| compound | system | theory | remark | ⁶⁹Ga isotropic hyperfine coupling [MHz] | ⁶⁹Ga anisotropic hyperfine parameter b (A∥ = a + 2b) [MHz] |
|---|---|---|---|---|---|
| hexagonal GaN | fluorine–manganese complex (F<sub>N</sub>–Mn<sub>Ga</sub>), charge -1, spin 5/2, about C1 symmetry, nucleus: Ga with 4 N at 1.91 to 1.96 Å, 3.19 Å from the atom with the most spin | HSE06 | the isotropic part lacks core polarization | 9.53 | 0.68 |